Calculated properties

Calculations on the Fe–Be complex (Fe_{Ga}–Be_{i}) in wurtzite gallium nitride [P63mc] (charge +2, spin 5/2, about Cs symmetry, nucleus: Ga with 4 N at 1.94 to 1.96 Å, 3.19 Å from the atom with the most spin, mean of 2 alike) with r2SCAN on HSE06 geometries (remark: the isotropic part lacks core polarization; in a test radical the isotropic part was over 25% off the all-electron value) yield an isotropic hyperfine parameter a(⁶⁹Ga) of 7.36 MHz and a b(⁶⁹Ga) (axial hf term, A∥ = a + 2b) of 1.19 MHz.
With PBEsol on HSE06 geometries, we obtain for a substitutional Mn impurity at the Ga site (Mn_{Ga}) in monoclinic gallium oxide (charge -1, spin 5/2, on the Ga site with 6 O at a mean 2.00 Å, about Cs symmetry, nucleus: Ga with 4 O at 1.80 to 1.87 Å, 3.37 Å from the atom with the most spin, mean of 2 alike) (remark: the isotropic part lacks core polarization) an isotropic hyperfine parameter a(⁶⁹Ga) of 17.1 MHz and a b(⁶⁹Ga) (axial hf term, A∥ = a + 2b) of 0.48 MHz.